Computed values

At the HSE06 level, BiAlO3 (Cm) shows an average of the 5 shortest interatomic distances from the Al site of 1.866 Å.